[HSE03] AlGa3BSb5 in Imm2: calculated band gap = 0.37 eV
[HSE06] LiTiZnGa in Pmmm: calculated band gap = 0.00 eV
[HSE06] Pt4Ir in I4/m, uniaxial [110] strain of +2%: calculated band gap = 0.00 eV
[r²SCAN+D3(BJ)-ATM] AlPt2CdBa in I-4m2: calculated band gap = 0.00 eV
[HSE06+D3] Al4TeSeS2Br4 in P1: calculated band gap = 3.99 eV
[HSE06] PbGe3Si in Imm2, uniaxial [010] strain of +3%: calculated band gap = 0.00 eV
[HSE06] OsSc2Ca3 in P4/mmm: calculated band gap = 0.00 eV
[r²SCANh] TaBiSrBaO6 in R3: calculated band gap = 3.69 eV